Simulation summary

| Compound | Space group | Method | Incompressibility [GPa] |
|---|---|---|---|
| monoclinic Co<sub>5</sub>Pt | #10 | MEAM (force field) | 211 |
| cubic In<sub>3</sub>BN<sub>4</sub> | #215 | PET-OMAD-S (machine-learned potential) | 170 |
| rhombohedral Sc<sub>3</sub>In<sub>2</sub>N<sub>5</sub> | #166 | SevenNet-0 (machine-learned potential) | 178 |
| monoclinic Rb<sub>12</sub>IClBr<sub>10</sub> | #12 | PET-MAD-S 1.6 (machine-learned potential) | 16 |
| monoclinic Ga<sub>2</sub>Al<sub>3</sub>P<sub>2</sub>As<sub>3</sub> | #8 | GFN1-xTB (tight binding) | 65 |
| trigonal InGaSb<sub>2</sub> | #156 | PET-OMAD-S (machine-learned potential) | 44 |
| cubic La<sub>3</sub>GdPt<sub>4</sub>Bi<sub>4</sub> | #215 | SevenNet-0+D3(BJ) (machine-learned potential) | 86 |
| rhombohedral Cs<sub>2</sub>Rb<sub>2</sub>Au<sub>7</sub>Sn<sub>2</sub> | #160 | PET-OMat-S (machine-learned potential) | 32 |
| orthorhombic Sn<sub>4</sub>GeSi<sub>3</sub> | #25 | PBEsol | 51 |
| rhombohedral Co<sub>5</sub>Pd<sub>2</sub> | #166 | EAM (force field) | 177 |
| orthorhombic PdPt<sub>5</sub>Ge<sub>3</sub> | #38 | PET-OMAD-S (machine-learned potential) | 195 |
| orthorhombic Nb<sub>2</sub>AsP | #44 | PET-MAD-S 1.6 (machine-learned potential) | 163 |